[r2SCAN+rVV10] a shorted capacitor of polar (Pca21) Hf0.5Zr0.5O2 (001) between Ti-ended TiN(111) electrodes, 8 cation planes thick, ordered alloy, rock-salt TiN strained to fit the film, abrupt single-domain model, polarization counted from cubic fluorite, with 1/6 O removed for each outermost cation at its top interface, polarized toward the top interface, at the interface that the polarization points away from (remark: not checked against measurements): surface density of contacts between the film's O and the electrode's Ti = 22.7 per nm², min. contact length (film O to electrode Ti) = 2.06 angstrom, average O(film)–Ti(electrode) contact distance = 2.16 angstrom, surface density of contacts between the film's Zr and the electrode's Ti = 13.9 per nm², min. contact length (film Zr to electrode Ti) = 2.89 angstrom, average Zr(film)–Ti(electrode) contact distance = 3.46 angstrom